Within HISS, Ta3W3Au2 (space group R32) (1 + 1 superlattice) is found to have a density of states within about 0.4 eV of the Fermi energy of 0.738 states/eV per atom.
Within r2SCAN+D3(BJ), S1 Ta2 (space group P4/nmm) is found to have a cell length a of 3.302 Å, a cell parameter along the c axis of 9.195 Å, a density of 13.05 g/cm³, an average nearest-neighbor distance of 2.578 Å and an average distance from Ta to its 4 nearest neighbors of 2.652 Å.
Within N12, C2 Hf2 S1 Se1 Zr2 (space group P3m1) (superlattice period 2 + 2) is found to have a cell volume per atom of 14.9 Å³/atom.
Ge1 Pd2 Pt2 Si1 (space group P4/nmm) (superlattice period 2 + 2) was studied in GGA-PBEsol, where its formation energy from the elements equals -0.58 eV atom⁻¹.
CoNiIr4Si4 (space group P-3m1) (1 + 1 superlattice) was studied in MACE-MPA-0 (machine-learned potential), where its bulk elastic modulus equals 206 GPa.
A sheet of NpO2F2 was studied in HSE, where its ionization potential equals 9.63 eV.
Au1 La1 O2 (space group P2/c) was studied in GGA-PBEsol, where its cell volume per atom equals 17.8 Å³/atom.
Within GGA-PBEsol, B2 P1 Sb1 (space group Pmc21) is found to have a cell volume per atom of 14.4 Å³/atom.
FeRuP2 (space group Imm2) was studied in GGA-PBEsol, where its formation energy from the elements equals -0.41 eV atom⁻¹.
Mo1 Nb1 S4 (space group R-3m) (superlattice period 2 + 2) was studied in rev-vdW-DF2, where its cell volume per atom equals 18.6 Å³/atom.
Within PET-OMAD-S (machine-learned potential), HgAsP (space group I212121) is found to have a formation energy from the elements of 0.06 eV atom⁻¹.
Within r²SCAN, Be1 Cd1 Mg1 S1 Se2 (space group Pmm2) (superlattice period 1 + 1) is found to have a harmonic average of the effective mass of holes over crystal directions of 0.528 m_e.
Zr2TeSe (space group Pmc21) was studied in GGA-PBEsol, where its cell volume per atom equals 22.0 Å³/atom.
Ac2H2ClFI2 (space group R3m) (2 + 2 superlattice) was studied in PET-MAD-S 1.6+D3(BJ) (machine-learned potential), where its cell volume per atom equals 24.8 Å³/atom.
Within LDA, Ni2PdPtSi2 (space group P4mm) (1 + 1 superlattice) is found to have a density of states within about 0.4 eV of the Fermi energy of 0.186 states/eV per atom.
Ba1 Cu2 In2 Mg4 Sr1 (space group P4mm) (superlattice period 1 + 1) was studied in r²SCAN (remark: doubtful: it includes the strain energy of another functional's geometry), where its formation energy from the elements equals -0.18 eV atom⁻¹.
When LaAlO3 (R-3c) is measured, the refractive index is 2 (single crystal, at 611 nm). Within GW (G₀W₀@HSE06), cubic LaAlO3 (space group Pm-3m) is found to have a R(589 nm) of 11.32 %, a n at 589 nm of 2.014 and a 589 nm extinction coefficient of 0.000.
As1 Bi1 Pb2 Rb2 (space group P3m1) was studied in WC, where its cell volume per atom equals 38.2 Å³/atom.
Within HSE, Ba1 O1 Sr1 Te1 (space group P4/nmm) (superlattice period 1 + 1) is found to have a formation energy from the elements of -2.38 eV atom⁻¹.
Al1 La4 Zn2 (space group R-3m) was studied in PET-OMat-S (machine-learned potential), where its cell volume per atom equals 29.1 Å³/atom.
Ge1 Hf1 Ti1 (space group P4/mbm) (superlattice period 1 + 1) was studied in PET-OMat-S (machine-learned potential), where its bulk elastic modulus equals 130 GPa.
Within HSE, Al1 Cd1 Ga1 Ti1 (space group Pmmm) (superlattice period 1 + 1) is found to have a formation energy from the elements of -0.25 eV atom⁻¹.
Within GGA-PBEsol, Mo2NiPt (space group Pmm2) (1 + 1 superlattice) is found to have a cell volume per atom of 13.9 Å³/atom.
Al1 Sn1 Ta3 Zr1 (space group Amm2) (superlattice period 2 + 2) was studied in GGA-PBEsol, where its formation energy from the elements equals -0.04 eV atom⁻¹.